{"formula": "Al(N(CH3)2)I adsorbed on Al/Cu-terminated θ-CuAl2(101)", "xc": "rev-vdW-DF2", "shortest bond from adsorbate Al to surface Cu [Å]": 2.37, "shortest bond from adsorbate Al to surface Al [Å]": 2.76, "shortest bond from adsorbate N to surface Al [Å]": 2.02, "Al-N bond length within the adsorbate [Å]": 1.97, "longest C-N bond length within the adsorbate [Å]": 1.50, "Al-I bond length within the adsorbate [Å]": 2.54}
{"formula": "AlH(CH3) on η2-CuAl(001), Al/Cu termination, axes chosen so that b < c < a", "xc": "rev-vdW-DF2", "shortest bond from adsorbate Al to surface Cu [Å]": 2.62, "shortest bond from adsorbate Al to surface Al [Å]": 2.67, "shortest bond from adsorbate H to surface Al [Å]": 1.72, "Al-C bond length within the adsorbate [Å]": 1.98, "C-H bond length within the adsorbate [Å]": 1.10, "Al-H bond length within the adsorbate [Å]": 1.75}